r2SCAN+rVV10 gives amorphous Ge0.29Si0.12S0.59 (remark: a learned potential made the glass) a density (d) of 2.856 g/cm^3, an elastic modulus (E) of 21.4 GPa, an average number of nearest neighbors per atom of 2.76, a mean bond length of 2.267 Å and a formation energy of -0.362 eV atom⁻¹.
r2SCAN+rVV10 predicts that amorphous Sb–Se (10 at.% Sb and 90 at.% Se) (remark: a learned potential made the glass) has an average number of nearest neighbors per atom of 2.14 and a formation energy of 0.0393 eV atom⁻¹.
r2SCAN with HSE06's shift gives amorphous Nb27Te73 oxide (remark: a learned potential made the glass) a calculated Tauc optical gap of 3.57 eV and a refractive index (633 nm) of 2.219.
r2SCAN with HSE06's shift predicts that amorphous Zn73Hf19In8 oxide (remark: a learned potential made the glass) has a refractive index (633 nm) of 2.035.
r2SCAN meta-GGA predicts that amorphous Sn0.7Si0.21Ga0.09O1.955 (remark: a learned potential made the glass) has a static relative permittivity of 11.5.
r2SCAN+rVV10 gives amorphous Zn60Ga40 oxide (remark: a learned potential made the glass) a density (d) of 5.311 g/cm^3, an elastic modulus (E) of 94.6 GPa, an average cation coordination number of 4.29, a mean bond length of 1.941 Å and a formation energy of -1.75 eV atom⁻¹.
r2SCAN meta-GGA predicts that amorphous Ta0.36Zr0.33Hf0.31O2.18 (remark: a learned potential made the glass) has a static relative permittivity of 19.2.
r2SCAN with HSE06's shift gives amorphous Sc0.44La0.31Zr0.19Al0.06O1.595 (remark: a learned potential made the glass) a calculated Tauc optical gap of 5.28 eV and a refractive index (633 nm) of 2.077.
r2SCAN with HSE06's shift predicts that amorphous Ge23As17Se60 (remark: a learned potential made the glass) has a refractive index (1550 nm) of 2.641.
r2SCAN with HSE06's shift gives amorphous Ge0.1As0.11Sb0.17S0.62 (remark: a learned potential made the glass) a refractive index (1550 nm) of 2.415.
r2SCAN+rVV10 gives amorphous Ge0.18Sb0.15Te0.51Se0.16 (remark: a learned potential made the glass) a density (d) of 5.390 g/cm^3, an elastic modulus (E) of 20.8 GPa, an average number of nearest neighbors per atom of 2.62, a mean bond length of 2.692 Å and a formation energy of -0.0172 eV atom⁻¹.
r2SCAN meta-GGA predicts that amorphous Si0.76La0.24O1.88 (remark: a learned potential made the glass) has a static relative permittivity of 7.68.